r2SCAN+rVV10 run on hydroxylated α-cristobalite SiO2(101) (single silanols, 4.9 OH/nm²), reaction O-H* + SiMe(OMe)3 + H2O → O-SiMe(OMe)2* + MeOH + H2O (first ligand exchange), lateral cell size 1.63 nm² finished: ZPVE correction to ΔE‡ referenced to the adsorbed reactants = -0.06 eV, zero-point correction to E_TS − E(separated reactants) = 0.08 eV, zero-point correction to the co-adsorption energy of both molecules before reaction = 0.14 eV, zero-point contribution to the reaction energy, with reactants and products each at infinite separation = -0.02 eV
r2SCAN+rVV10 run on NH2/NH-terminated β-Si3N4(0001) (6.0 and 6.0 nm⁻², respectively), reaction N-H* + TiBr4 → N-TiBr3* + HBr (first ligand exchange), lateral cell size 1.50 nm² finished: zero-point correction to the activation barrier (from an intermediate) = 0.00 eV, zero-point correction to E_TS − E(separated reactants) = 0.01 eV, ΔZPE of adsorption prior to reaction = 0.03 eV, zero-point contribution to the reaction energy, with reactants and products each at infinite separation = -0.18 eV